Calculated properties

We ran r2SCAN on La2O (P4/mmm) and found that its calculated energy gap is 0.00 eV.

We ran r2SCAN+rVV10 on hexagonal MoTe2(0001)/rhombohedral Al2O3(0001) and found that its W_sep is 0.462 J m-2, its shortest interatomic distance across the interface is 2.98 angstrom and its dipole-induced potential shift at the interface is -0.383 eV.